DFT results

compound; symmetry; system; theory; remark; result
In vacancy near the Al2O3/As-terminated In0.5Ga0.5As(001) interface; -; 5.4 Å into the In0.5Ga0.5As from interface 2, the lower As-terminated (001) face of In0.5Ga0.5As against Al2O3, at a site bonded to 4 As; r2SCAN meta-GGA; "one site in one model; the defect moves or rebonds away from this site; the same calculation in HSE06 missed its lab check"; thermodynamic charge transition level ε(+1/-1) referenced to the In0.5Ga0.5As valence band maximum 0.05 eV
unsupported monolayer h-BN; -; one impact of a neutral 25 eV Cl atom, incident along the normal, on a line that passes 0.71 Å from B at the top and 0.73 Å from N at the top, slab at 0 K, depths below the host's highest atom, negative above it; r²SCAN molecular dynamics; one trajectory, not a mean; "total kinetic energy of the slab atoms after 0.8 fs 0.00 eV; total kinetic energy of the slab atoms after 6.1 fs 0.01 eV; total kinetic energy of the slab atoms after 11.5 fs 0.05 eV; total kinetic energy of the slab atoms after 16.9 fs 0.38 eV; total kinetic energy of the slab atoms after 22 fs 4.45 eV; total kinetic energy of the slab atoms after 25.2 fs 10.67 eV"
layered hexagonal (held flat) AlN with C on 2.08% of the anion sites and O on 2.08% of the anion sites; -; stress-free, Al48CN46O cell; DFT-LDA; the same calculation in HSE06 missed its lab check; calculated energy band gap (counting any defect levels) 3.45 eV
N vacancy with added H and F near the interface of Si3N4 on the polar faces of GaN; -; 1.2 Å into the amorphous Si3N4 from interface 1, the Ga face, (0001), of GaN against Si3N4; HSE06 hybrid DFT; "one site in one model; not checked against measurements"; "passivation energy relative to free H and F atoms (positive for binding), charge state +3 unchanged 9.04 eV; passivation energy relative to free H and F atoms (positive for binding), charge state +1 unchanged 7.88 eV; passivation energy relative to free H and F atoms (positive for binding), charge state 0 unchanged 6.17 eV; passivation energy relative to free H and F atoms (positive for binding), charge state -1 unchanged 6.19 eV; binding energy (positive if bound) relative to a free H atom and a free F atom (Fermi level at the VBM of GaN) 9.04 eV; binding energy (positive if bound) relative to a free H atom and a free F atom (Fermi level at mid-gap of GaN) 7.88 eV"
CCHCH2CHC* + O* → CCHCHCHC* + OH* step on the (111) surface of Pt; -; -; harmonic transition-state theory on rev-vdW-DF2; this method missed its lab check on barriers; "log10 of the forward reaction rate per site in s⁻¹ at unit coverages and 200 °C -1.2; log10 of the forward reaction rate per site in s⁻¹ at unit coverages and 300 °C 1.4; log10 of the forward reaction rate per site in s⁻¹ at unit coverages and 400 °C 3.2; lg(k_rev/s⁻¹) at 300 °C, site-normalised, unit coverages 1.2"
RuAl; Pm-3m; added Al atom, having taken the site of one Ru, which it pushed off; RPBE + dilute-defect thermodynamics; "not checked against measurements; may not be converged with the cell's size; may depend on the cell's size"; effective E_f of the defect in stoichiometric material at low T 5.21 eV
the aqueous cleavage of the Si-O bond of SiF3-OSiH3 (a cluster model of SiO2) by F⁻; -; 6 further explicit waters, etchant at 1 mol/L, associative path; ωB97M-V/SMD//B3LYP-D4; "this method missed its lab check; no saddle was found, so a constrained structure stands in for it"; Gibbs free energy of the first transition state (Si-F bond formation) relative to the separated reactants at 25 °C 15.2 kJ mol⁻¹
interstitial Ni in p-OSG (SiCOH), CH3/Si = 2/3; -; charge 0, mean over cells; DD-PBE0 on r²SCAN geometries; "not checked against measurements; the glass is a bond-switching model; a saddle is unconfirmed; an electronic state is unsure"; migration barrier over 10 Å from the lowest-energy site 1.73 eV
surface reaction Si3H8* → SiH3SiH2SiH2* + H* on the (110) face of CsCl-type RuSi with mixed Ru–Si termination and 3.1 preadsorbed PF3 per nm²; -; 0.97 nm² cell; harmonic transition-state theory on optB88-vdW//rev-vdW-DF2; "the same calculation in rev-vdW-DF2 missed its lab check on clean surfaces' barriers; an adsorbate has partly split"; lg(k_rev/s⁻¹) at 300 °C, site-normalised, unit coverages 9.5
ordered Hf0.5Zr0.5O2; #7; defect pair of a fluorine-on-oxygen substitution and a tungsten-on-hafnium substitution (F_O–W_Hf), polar orthorhombic phase, Hf and Zr in alternate (001) planes, charge 0, spin 3/2, on the O site with 2 Hf and 1 Zr at a mean 2.11 Å, about C1 symmetry, nucleus: Zr with 7 O at 2.04 to 2.29 Å, 3.42 Å from the atom with the most spin; r²SCAN on HSE06 geometries; "hardly checked against measurements for such a metal; the isotropic part lacks core polarization; in a test radical the isotropic part was over 25% off the all-electron value"; axial hyperfine parameter b of ⁹¹Zr (defined by A∥ = a + 2b) -0.27 MHz
the reaction SiBr2N(CH3)2* → SiBrN(CH3)2* + Br* on Si-terminated Mo5Si3(110); -; -; harmonic transition-state theory on optB88-vdW//rev-vdW-DF2; the same calculation in rev-vdW-DF2 missed its lab check on barriers; "log10(k1/s⁻¹), forward step, T = 200 °C 9.8; log10(k1/s⁻¹), forward step, T = 300 °C 10.4; log10(k1/s⁻¹), forward step, T = 400 °C 10.8; lg(k_rev/s⁻¹) at 300 °C, site-normalised, unit coverages 2.4"
(2×2)-O/Ru(0001), 0.25 ML in hcp hollow sites; -; band of the antisymmetric C-H stretch of CH3 bonded to O (2 modes per cell) at the reacting site after the step MeOH → OMe* + H* (MeOH dissociates at a bond to H), 1.0 nm² cell; r²SCAN+rVV10; the product may have lower forms; "average length of the stretching bonds 1.093 Å; longitudinal Cartesian force constant between the bonded atoms 30.1 eV/Å²"
bare (10-10)-oriented AlN surface; -; ordered monolayer of the alcohol C8H18O (R-OH → RO* + H*, R = octyl, H* on a surface anion); BEEF-vdW on rev-vdW-DF2 geometries; "not checked against measurements; a small difference, which magnifies errors"; "reaction energy per additional molecule as coverage goes from 2.59 to 3.24 nm⁻² (negative if favourable) -3.8 eV; reaction energy per additional molecule as coverage goes from 3.24 to 4.32 nm⁻² (negative if favourable) -3.1 eV"
bare (100)-oriented ZrN surface; -; ordered monolayer of the carboxylic acid C5H10O2 (R-COOH → RCOO* + ½ H2, R = butyl), 3.82 molecules per nm², 2 per cell; rev-vdW-DF2; not checked against measurements; "average reaction energy per adsorbate (uncoated surface and gas as reference, negative = favourable) -3.19 eV; energy change per unit area on reaction of the gas with the uncoated surface (negative if energy is released) -12.2 eV/nm²; work function of the bare surface 2.73 eV"
aqueous cleavage of the Si-Si bond of SiH(OSiH3)(SiH3)-SiH3 (a cluster model of silicon's native oxide) by HF2⁻ with NH4⁺; -; 3 further explicit waters, etchant at 1 mol/L, its parts already together, associative path; r²SCAN-D4/SMD//B3LYP-D4; this method missed its lab check; relative Gibbs energy of the post-reaction complex (25 °C, separated reactants as zero) -84.6 kJ mol⁻¹
monoclinic ZrO2; #14; technetium-on-zirconium substitution (Tc_Zr), net spin 2 μB at charge -1 and 1 μB at charge -2; r2SCAN meta-GGA; "the spin is unsure; this method missed its lab check"; "trap level Et − Ev (−1/−2) 3.98 eV; trap depth Ec − Et (−1/−2) 0.18 eV"
hexagonal La2O3; -; carbon-on-oxygen substitution (C_O), net spin 1 μB at charge +3 and 2 μB at charge +2, in a metastable form at charge +3; r²SCAN + one-dimensional multiphonon theory with HSE06 coupling; "one charge is never the lowest (negative U); other routes probably dominate; such values missed their lab check badly, and real capture can be far faster"; direct nonradiative multiphonon electron capture cross section at T = 300 K, initial charge state +3 1.3e-23 cm²
junction of two bcc Mo(001) electrodes separated by N at 6.7 atoms per nm²; -; listed from the bottom up, close-packed rows parallel; r2SCAN meta-GGA; "an idealized interface; a lower electronic state may exist"; "average Bader charge of N atoms in the interlayer -1.54 e; d_min(N-Mo) 1.97 Å"
O/GaAs(110) with 13.3 O atoms nm⁻² adsorbed on the originally clean surface; -; 1.35 nm² cell; r²SCAN+rVV10; a rebuilt layer, which a real surface needn't reach; "q_As from Bader analysis before modification, averaged over surface As that will bond to 3 added O -0.63 e; mean net atomic charge (Bader) after modification, surface As with 3 added O neighbors 1.82 e"
the product complex of the gas-phase ligand exchange MoOCl3 + Al(C2H5)3 → MoO(C2H5)Cl2 + Al(C2H5)2Cl; -; doublet; ωB97M-V//ωB97X-D3(BJ); not checked against measurements; enthalpy change from the free reactants at 298 K -197.3 kJ mol⁻¹
monoclinic HfO2; P21/c; Ba on Hf's site next to Sr on Hf's site, charge -2, on the O site with 3 Hf at 2.04 to 2.14 Å; r2SCAN meta-GGA; -; "O Bader charge (one atom, 1.4 Å from the defect center) -0.70 e; O Bader charge (one atom, 2.5 Å from the defect center) -1.34 e; Hf Bader charge (one atom, 2.7 Å from the defect center) 2.56 e; partial charge q from Bader analysis of one O atom 2.7 Å away from the defect center, the lower in signed value of 2 types there -1.30 e; partial charge q from Bader analysis of one O atom 2.7 Å away from the defect center, the higher in signed value of 2 types there -0.76 e; mean QTAIM charge q(O) of 2 atoms 2.8 Å from the centre of the defect -1.33 e"
N-vacancy defect near the interface between SiO2 and GaN(1-100); -; 3.3 Å into the GaN from interface 1, at a site bonded to 4 Ga; r2SCAN meta-GGA; "one site in one model; the same calculation in HSE06 missed its lab check"; thermodynamic charge transition level ε(+3/+1) referenced to the GaN valence band maximum 0.02 eV
single Bi atom adsorbed at the B step edge (triangular microfacet) of Hf(0001); -; -; transition-state theory on r²SCAN+rVV10 with PBEsol's prefactor; "this method missed its lab check on barriers; the slab's magnetism may be an artefact; only a scale, as the barrier is under 3 kT"; "on-terrace surface-diffusion hopping rate per path at 250 °C 8.6e+10 s⁻¹; on-terrace surface-diffusion hopping rate per path at 400 °C 1.5e+11 s⁻¹"
polar orthorhombic (Pca21) ZrO2 with Er on 6.25% of the cation sites and compensating vacancies on 1.56% of the O sites; -; (001) film at 0% biaxial strain, one quasi-random Zr30Er2O63 cell, uniform polarization reversal with oxygen crossing the cation planes, through Pbcm; HSE06 on r²SCAN+rVV10 geometries; 4f levels left out; calculated energy band gap (at the transition state) 4.63 eV